Simulation summary

* Br adsorbed on clean Ru(0001), coverage 15.9 nm⁻², reaction Br(g) → Br(surface), 0.76 nm² cell: r2SCAN+rVV10 (remark: this method missed its lab check; a rebuilt layer, which a real surface needn't reach) mean reaction energy (from zero up to this coverage) -2.46 eV
* S adsorbed on clean Ni(111), coverage 14.4 nm⁻², reaction 1/2 S2(g) → S(surface), 0.62 nm² cell: r2SCAN+rVV10 (remark: this method missed its lab check; a rebuilt layer, which a real surface needn't reach) mean reaction energy (from zero up to this coverage) -2.00 eV, mean reaction energy (from 9.6 per nm² up to this coverage) -1.43 eV
* β-Si3N4(0001) carrying NH2 at 6.0 per nm² and NH at 6.0 per nm², with 4.0 NH2 per nm² converted to Br, reaction NH2(surface) + 1/2 Br2(g) → Br(surface) + 1/2 N2(g) + H2(g), 1.50 nm² cell: HSE06//r2SCAN+rVV10 (remark: not checked against measurements) mean reaction energy (from zero up to this coverage) 0.25 eV
* initially bare bixbyite In2O3(111), after replacing 1.7 O per nm² by S, reaction O(surface) + H2S(g) → S(surface) + H2O(g), 1.78 nm² cell: rev-vdW-DF2//r2SCAN+rVV10 (remark: not checked against measurements) mean reaction energy (from zero up to this coverage) -1.23 eV, mean reaction energy (from 0.6 per nm² up to this coverage) -1.22 eV
* siloxane-bridged (0001) surface of α-quartz SiO2, initially bare, after substitution of 2 Cl for each of 7.0 O atoms per nm², reaction O(surface) + 2 HCl(g) → 2 Cl(surface) + H2O(g), 1.44 nm² cell: HSE06//r2SCAN+rVV10 (remark: not checked against measurements; a rebuilt layer, which a real surface needn't reach) mean reaction energy (from zero up to this coverage) 0.29 eV, mean reaction energy (from 4.9 per nm² up to this coverage) 0.50 eV
* initially bare wurtzite ZnO (10-10) (0.7 nm⁻² O → S), reaction O(surface) + 1/2 S2(g) → S(surface) + 1/2 O2(g), 1.34 nm² cell: HSE06//r2SCAN+rVV10 (remark: not checked against measurements) mean reaction energy (from zero up to this coverage) 0.44 eV
* initially bare rutile SnO2(110), after replacing 0.8 O per nm² by 2 Cl each, reaction O(surface) + 2 HCl(g) → 2 Cl(surface) + H2O(g), 1.29 nm² cell: HSE06//r2SCAN+rVV10 (remark: not checked against measurements; sensitive to the slab's thickness) mean reaction energy (from zero up to this coverage) -2.02 eV
* F adsorbed on clean Al(100), coverage 12.6 nm⁻², reaction HF(g) → F(surface) + 1/2 H2(g), 1.27 nm² cell: r2SCAN+rVV10 (remark: this method missed its lab check; a rebuilt layer, which a real surface needn't reach) mean reaction energy (from zero up to this coverage) -2.07 eV